Zn-site Bi in inverse spinel Zn<sub>2</sub>SnO<sub>4</sub> (space group P4<sub>1</sub>22) (Wyckoff position 4c, coordinated by 4 O at an average distance of 1.99 Å) was studied in HSE06 (remark: a further charge may be stable), where its q<sub>min</sub> (lowest stable charge state) equals 0.00 e.